First-principles data

* monoclinic hafnium oxide, cobalt interstitial (Co_i), charge 0, spin 1/2, about C1 symmetry, nucleus: Hf with 7 O at 2.06 to 2.28 Å and 1 Co at 2.71 Å, 2.71 Å from the atom with the most spin: DD-PBE0 on HSE06 geometries N↑ − N↓ in the atom's Voronoi cell -0.085 electrons
* clean (0001) facet of Ru, RuO4 adsorbed on a full inhibitor layer of trimethylamine (bound by NMe3 → C3H8N* + ½ H2; 3.2 per nm²), less one molecule per cell,, 1.57 nm² slab cell, gas phase at 10 Pa: transition-state theory on optB88-vdW//r²SCAN+rVV10 (remark: not checked against measurements; with estimated vibrations) base-10 logarithm of the equilibrium fractional coverage of the intact adsorbate at 250 °C, without reactions 0.0
* one Zn atom on defect-free freestanding single-layer GaS: r²SCAN+rVV10 (remark: this method missed its lab check) maximum binding energy over all sites, relative to the free atom (positive = bound) 0.12 eV, E_TS (through-sheet penetration, free atom = 0) 1.68 eV, ΔE at the most stable site vs. bulk Zn 1.57 eV, transition-state energy for passing through the sheet, relative to bulk Zn 3.37 eV
* a-InGaZnO4 cooled at a rate of 3 × 10¹² K/s, Zn atom (bonded to 4 O and 1 H; to 4 O without the defect; 1.87 Å from the defect) at interstitial H (charge -1; as H on metal; nearest metals Zn at 1.7 Å, Zn at 1.9 Å, In at 2.2 Å, Ga at 2.7 Å and Ga at 3.1 Å): LAK on r²SCAN geometries (remark: such values missed their lab check; a learned potential made the glass; usually not the lowest form at this charge; includes a lasting rearrangement of the glass) ⁶⁷Zn NQCC (C_Q) -12.3 MHz
* Ru adatom on W(110), no reaction with the surface: r²SCAN+rVV10 (remark: this method missed its lab check) single-atom adsorption strength relative to the gas-phase atom (higher = more strongly bound) 6.60 eV
* OH-terminated amorphous SiO2 (4.1 OH/nm²), reaction O-H* + O-SiMe2(NMe2)* → (O)2SiMe2* + HNMe2 (later ligand exchange; following O-H* + SiMe2(NMe2)2 → O-SiMe2(NMe2)* + HNMe2; the grafted Si is bonded to one O of the surface), 1.45 nm² surface cell: ωB97M-V//r²SCAN+rVV10 (remark: r2SCAN+rVV10 missed its lab check on barriers; a lower path may exist; one patch of a glass that a learned potential made) forward activation energy 0.81 eV, activation energy of the reverse reaction starting from the adsorbed products 0.99 eV
* Ce-doped SnO2 (P42/mnm, 4.17% of Sn sites substituted, 1.1×10²¹ cm⁻³), periodic dopants in charge state q = 0, undoped lattice parameters from r2SCAN, w/o SOC: TASK on r²SCAN geometries (remark: not checked against measurements) mean energy of the Ce f level in the conduction band (above the valence band edge) 3.08 eV, bottom of the Ce f level in the conduction band (above the valence band edge) 2.67 eV, top of the Ce f level in the conduction band (above the valence band edge) 3.7 eV, filling of the Ce f level in the conduction band 0.0 %, share on Ce of the Ce f level in the conduction band 94 %
* initially bare Al(111), after adsorbing 14.5 O per nm², 0.83 nm² cell: r²SCAN+rVV10 number of broken back bonds per cell 0.0
* gas-phase dissociative ionization e⁻ + SiMe(NH2)3 → Si(NH2)3⁺ + CH3 + 2 e⁻: CCSD(T)//ωB97X-D3(BJ) (remark: not checked against measurements) thermodynamic energy threshold E_thr at 0 K 9.37 eV
* 3R-MoS2 (R3m), H on S's site, on the 3a site with 3 Mo neighbours at a mean 2.40 Å: HSE06 hybrid DFT (remark: this method missed its lab check) lowest thermodynamically stable charge state -1 e
* Ta vacancy in a stack of amorphous HfO2 between TaN(001) electrodes with 4.8 more O per nm², interface 1, electrode-side interfacial plane, coordination 5 N + 1 O, 8.0×10^13 cm^-2: HSE06 hybrid DFT (remark: one site in one model; includes a wider rearrangement of the stack; only its sign was checked against measurements) change in n-type Schottky barrier height, ΔSBH_n (positive with rising EWF) 0.16 eV
* elementary step SiBr3Cl* + * → SiBr2Cl* + Br* on NbSi2(10-12) with Si termination: r²SCAN+rVV10//rev-vdW-DF2 (remark: the same calculation in rev-vdW-DF2 missed its lab check) E_a from the adsorbed reactant 0.37 eV, transition-state energy referenced to the vapour-phase reactant -0.14 eV
* (112)[1-10] symmetrical tilt grain boundary in SnO2 with the rutile structure: r2SCAN meta-GGA (remark: not checked against measurements) E_GB 1.480 J m-2, grain boundary expansion (excess volume per unit area) 0.16 Å
* amorphous Si3N4 with 4.3 NH2 and 4.3 NH per nm², reaction N-H* + SiH3(nBu) → N-SiH2(nBu)* + H2 (SiH3(nBu) = butylsilane), 1.16 nm² cell: optB88-vdW//r²SCAN+rVV10 (remark: r2SCAN+rVV10 missed its lab check on barriers; its edge-sharing tetrahedra may be unusually reactive; one patch of a glass that a learned potential made; the slab has a lower form) activation barrier from the adsorbed state 1.60 eV, TS energy relative to separated reactants 0.80 eV
* amorphous mixed oxide of indium, gallium and zinc in the atomic proportions 1:3:6, Zn atom (bonded to 4 O; 3.66 Å from the defect) at an O vacancy holding two H (charge +2; as one H on metal and a hydroxyl; the missing O was bonded to 1 In, 1 Ga and 2 Zn; nearest metals Ga at 1.9 Å, Zn at 2.0 Å, Zn at 2.2 Å, In at 3.1 Å and Ga at 3.5 Å): HSE06 on r²SCAN geometries (remark: such values missed their lab check; a learned potential made the glass) ⁶⁷Zn NQCC (C_Q) 37.4 MHz
* bare Si(100) in the p(2×2) buckled-dimer reconstruction relative to OH-terminated amorphous HfO2 (6.7 groups/nm²), initial uptake of PCl3 with no inhibitor, precursor gas at 10 Pa: transition-state theory on HSE06-D3(BJ)//r²SCAN+rVV10 (no better than guessing on published processes) (remark: r2SCAN+rVV10 missed its lab check on sticking probabilities; first steps on ideal surfaces, not a film's selectivity; one patch of a glass that a learned potential made; this approach missed its lab check on selectivity; uptake on bare Si may be too high) log10 of the ratio of the uptake rate on bare Si to that on HfO2 at 400 °C 1.9, log10 of the ratio of the uptake rate on bare Si to that on HfO2 at 500 °C 3.1